Calculated properties

## w-aluminum nitride, C incorporated on the Al sublattice, charge +2, Cs symmetry, atom: the defect's C, with 3 N as neighbours
r2SCAN results
single-atom spring constant k_max along the stiffest direction with all other atoms clamped: 40.0 eV/Å²
on-site IFC (intermediate axis, other atoms fixed): 39.6 eV/Å²
self-force constant along the softest principal axis with the rest of the lattice frozen: 24.1 eV/Å²

## α-cristobalite SiO2(101) slab bearing 4.9 single silanols (≡Si-OH) per square nanometer of surface, band of the skeletal bend at N bonded to two C, Hf and Zn (mixed with the skeletal bend at Hf bonded to three N and O; Zn-N stretch of N bonded to two C, Hf and Zn; one mode per cell) at the reacting site after the step Zn-O-H* + Hf(NMe2)4 → Zn-O-Hf(NMe2)3* + HNMe2 (earlier: ZnMe2 binds at O-H and loses Me as CH4, then H2O replaces the grafted group's Me with OH, releasing CH4), cell covering 1.6 square nanometres
rev-vdW-DF2 results
remark: not checked against measurements; the product may have lower forms
IR intensity per cell with the field normal to the surface: 0.6 km/mol

## 4H-silicon carbide, pair made of Al incorporated on the Si sublattice and O incorporated on the C sublattice, 4H polytype, charge +1, on the Si site with 4 C at 1.88 to 1.89 Å and the C site with 4 Si at 1.88 to 1.90 Å, atom: C with 3 Si at 1.84 to 1.87 Å and 1 Al at 1.94 Å, 1.9 Å from the defect
r2SCAN results
QTAIM atomic charge of C in the ground state: -2.79 e
Bader charge difference Δq of C (defective minus pristine crystal): -0.06 e

## all-amorphous Al2O3-on-SiO2 stack, O atom (bonded to 2 Si at 1.61 to 1.62 Å with an angle of 124°; 5.2 Å from the defect's centre; 2.7 Å into the amorphous SiO2 from the interface) at an O vacancy (charge 0; 0.5 Å into the amorphous Al2O3 from the interface) in a stack
r2SCAN ΔSCF on HSE06 geometries results
remark: atoms' shifts narrowly missed their lab check; one small model of the interface; includes this model's interface dipole
oxygen 1s binding energy minus its average over the interior of the amorphous Al2O3 lacking the defect: 0.52 eV

## cadmium-doped GaAlAs2 (P-4m2) with [Cd_Al] = 1.4×10²¹ cm⁻³ (12.5% of that sublattice), chemically ordered alloy, periodic neutral impurities, r2SCAN lattice of the undoped host, spin-orbit coupling neglected
HSE06 on r2SCAN geometries results
remark: this method missed its lab check
increase in the optical gap ΔEg,opt: 0.175 eV

## α-Al2O3 [R-3c], Au on Al's site, net spin 0 μB at charge +2 and 1 μB at charge +1
DD-r2SCAN results
ΔQ in the one-dimensional configuration coordinate diagram (+2/+1): 1.58 amu^½ Å
maximum atomic displacement between charge states +2 and +1: 0.17 Å

## W(CO)6 adsorbed on aminated monoclinic HfO2(001), with 3.8 bridging NH2 and 3.8 bridging OH per nm², coverage 0.95 per nm², reacted: WC6H2NO6 (with NH2 from the surface, on Hf)
HSE06-D3//r2SCAN+rVV10 results
remark: not checked against measurements; the surface is metastable, as it has a lower form; other products may be lower
reactive adsorption energy from the gas (negative if exothermic): -1.12 eV

## polar orthorhombic (Pca21) ZrO2 with Ce on 6.25% of the cation sites, clamped to the polar phase's (001) plane at +2% biaxial strain, in its own lowest orientation, one quasi-random Zr30Ce2O64 cell
r2SCAN+rVV10 results
volume per cation: 35.17 Å^3
σin-plane, mean (+ tensile, − compressive): 6.0 GPa

## platinum thermal ALD on the Pt(111) surface by alternating PtF6 and Si2H6 pulses, doses: 10 Pa for 2 s then 100 Pa for 10 s, with 5 s purges
a mean-field microkinetic model on optB88-vdW//rev-vdW-DF2 (worse than guessing on published processes) results
remark: this model missed its lab check; some by-products' volatility is assumed; saturation is unsure, as dense layers rebuild the surface; no growth of Pt, with solid PtSi favoured; that may be false, as this functional puts deposition too far uphill
net growth per cycle (GPC) of Pt at 100 °C: 0.00 atoms/nm²

## reaction of the F⁻ anion with the silicon nitride model compound Si(NH2)3-NH2 to break the Si–N bond under aqueous conditions, no added explicit waters, c(etchant) = 1 mol dm⁻³, via an associative pathway
ωB97M-V/C-PCM//B3LYP-D4 results
remark: this method missed its lab check; the change with temperature is unreliable; with so few waters the barrier may be far off; ωB97M-V's Si-N barriers are far below those from measured etch rates
log₁₀(k_TST/s⁻¹) per bond (80 °C, [etchant] = 1 M): -2.3

## clean Ge(100)-p(2×2) surface with asymmetric dimers, Zr atom (in C6H18N3Zr; bonded to 3 N, and to 2 Ge of the surface) of the adsorbed product of the step Zr(NMe2)4 → Zr(NMe2)3* + NMe2*, coverage 0.78 × 10¹⁴ cm⁻²
r2SCAN ΔSCF on r2SCAN+rVV10 geometries results
remark: not checked against measurements; the product may have lower forms; less sure, as electrons probably drifted into a level that the hole pulls down; less sure for a transition metal in a compound
CLS of Zr 3d5/2 relative to Zr coordinated to 4 N in Zr(NMe2)4 vapour: 0.18 eV
final-state (screening) part of the Zr 3d5/2 shift (relative to Zr bonded to 4 N in gaseous Zr(NMe2)4): -2.05 eV

## IGZO [#10], pair made of Li incorporated on the Zn sublattice and N incorporated on the O sublattice, cation-ordered structure, O site coordinated by 2 Ga + 2 Zn, average distance 2.03 Å, total magnetic moment 0 μB for q = 0 and 1 μB for q = -1, metastable configuration for q = 0
DD-r2SCAN results
remark: one charge is never the lowest (negative U); a lower electronic state was found; such values missed their lab check
emission FWHM at 0 K for electron capture in charge state 0: 0.48 eV

## H2 adsorbed on the (211) face of rhodium with an existing adlayer of 2.2 acac/nm², 1.78 nm² cell, acac: acetylacetonate
r2SCAN+rVV10//rev-vdW-DF2 results
remark: the same calculation in rev-vdW-DF2 missed its lab check on clean surfaces; it may split as it lands; the slab's lower magnetic state isn't used; the clean surface's cell may differ in width
ΔE_ads relative to the clean surface (positive = weaker adsorption): 0.44 eV

## c-silicon, pair made of a substitutional Au atom and a substitutional S atom, charge +1, spin 1, about C3v symmetry, nucleus: Si with 4 Si at 2.35 to 2.36 Å, 5.93 Å from the atom with the most spin, mean of 6 alike
HSE06 results
remark: the ground state is unsure
Voronoi atomic spin population ρ: 0.035 electrons
atomic s spin population ρs (PAW sphere): 0.003 electrons
Np↑ − Np↓ in the atom's PAW sphere: 0.014 electrons
d-projected spin magnetization within the atom's PAW sphere: 0.001 electrons

## silicon-doped GaAlAs2 (P-4m2) with [Si_Al] = 1.4×10²¹ cm⁻³ (12.5% of that sublattice), chemically ordered alloy, periodic neutral impurities, r2SCAN lattice of the undoped host, spin-orbit coupling neglected
HSE06 on r2SCAN geometries results
remark: not checked against measurements
free-electron-to-donor ratio n/ND: 1
calculated band gap Eg of the undoped host: 1.824 eV

## single Nb adatom at a close-packed step of Ag(100)
transition-state theory on PBEsol with r2SCAN+rVV10's prefactor results
remark: the same calculation in r2SCAN+rVV10 missed its lab check on barriers; the adatom is metastable, as it's lower once it enters or rearranges the surface
step-edge diffusion hop rate per path along the lower side of the step at 25 °C: 130000 s⁻¹
step-edge diffusion hop rate per path along the lower side of the step at 100 °C: 3.9e+06 s⁻¹
step-edge diffusion hop rate per path along the lower side of the step at 250 °C: 1.8e+08 s⁻¹
step-edge diffusion hop rate per path along the lower side of the step at 400 °C: 1.5e+09 s⁻¹